{"formula": "yttrium scandium sulfide YSc₂S₃", "sg": "P-3m1", "case": "(11-20) surface plane, 5.6 Å slab", "xc": "SOGGA", "electron work function [eV]": 2.75}
{"formula": "intermetallic LaPtPdGa₂", "sg": "P4/nmm", "case": "(1 0 0) surface plane, 4.3 Å slab", "xc": "HSE12s", "electron work function [eV]": 3.08}
{"formula": "intermetallic Ta₅Ga₃", "sg": "I4/mcm", "case": "(1 0 1) surface plane, 11.3 Å slab", "xc": "GGA-PBEsol", "electron work function [eV]": 4.30}
{"formula": "intermetallic W₂CoNi", "sg": "C2/m", "case": "(0 1 0) surface plane, 4.2 Å slab", "xc": "GGA-PBEsol", "electron work function [eV]": 4.20}
{"formula": "intermetallic Be₂Re", "case": "(10-10) film, thickness of about 11 Å, with substitution of the outermost Be by Hf", "xc": "r²SCAN", "electron work function [eV]": 3.73}
{"formula": "intermetallic Au₆Ag₅In", "sg": "Immm", "case": "(0 0 1) surface plane, 18.2 Å slab", "xc": "HSE", "electron work function [eV]": 4.46}
{"formula": "intermetallic FeIr₂Pd", "sg": "R-3m", "case": "(11-20) surface plane, 5.4 Å slab", "xc": "GGA-PBEsol", "electron work function [eV]": 5.04}
{"formula": "intermetallic MgPt₂Al", "sg": "P4/mmm", "case": "(1 1 0) surface plane, 4.1 Å slab", "xc": "HSE12s+SOC", "electron work function [eV]": 4.44}